Simulation summary

With r²SCAN, we obtain for a (010)-oriented CsS₃ surface in P1̄ (9.1 Å thick) an electron affinity (EA) of 2.5 eV.

With HSE, we obtain for a (110)-oriented Au₈Ir surface in I4/mmm (6.1 Å thick) a computed band gap E_g of 0.0 eV.

With r2SCAN+rVV10, we obtain for a substitutional In impurity at the Hf site in cubic V₂HfO₇ in Pa3̄ (1 in every 4 substituted) a computed widest DOS gap near the Fermi level E_F of 3.038 eV and a computed ε(lowest unoccupied) − ε(highest occupied) of 0.000 eV.

Calculations on a substitutional Co impurity at the Ni site in NiPt₇ in Fm3̄m (1 in every 4 substituted) with r²SCAN yield a lattice parameter along the a axis of 7.806 Å, a mean distance between the dopant and its 12 nearest neighbours of 2.754 Å and a volume change per atom of 0.176 %.

With PBEsol+DMFT, we obtain for a substitutional Sb impurity at the Al site in B2 AlRh in Pm3̄m (1 in every 16 substituted) a max. long-lived d moment (PM state) of 0.080 Bohr magnetons and a maximum short-time (τ = 0) d-shell moment of 1.122 Bohr magnetons.

Calculations on Cs2SnBr2Cl2I2 in Fmmm with HSE (remark: doubtful) yield a direction-averaged hole mass m_h (harmonic mean) of 1.060 mₑ.

With rVV10, we obtain for a sheet of HfZr2S6 in R-3 (2 layers) an electron affinity (EA) of 5.4 eV.

Calculations on a substitutional Al impurity at the Se site in BiSeO₃Cl in P2₁2₁2₁ (1 in every 4 substituted) with r2SCAN+D3(BJ) (remark: doubtful: it includes the strain energy of another functional's geometry) yield a substitution energy E_sub of -2.4 eV.

With WC, we obtain for Hg₂Zn₂Cd₂S₃Se₃ in Cm (remark: doubtful: the gap is so narrow that the bands may be inverted) an electron effective mass m* of 0.03 mₑ.

With HSE, we obtain for neutral interstitial C in Ti₂Sr₂O₅ in P4/mmm (36-atom supercell) an electronic DOS in a window of about ±0.4 eV centered on the Fermi energy of 0.129 states/eV per atom.

Calculations on SnRu₅Hf₄ in P4/mmm with HSE (remark: doubtful: it includes the strain energy of another functional's geometry) yield a formation energy from the elements of -0.9 eV per atom.

With HSE, we obtain for a (100)-oriented PtCo₂W surface in I4̄m2 (9.1 Å thick) (remark: doubtful: it includes the strain energy of another functional's geometry) a surface energy γ of 2.6 J/m2.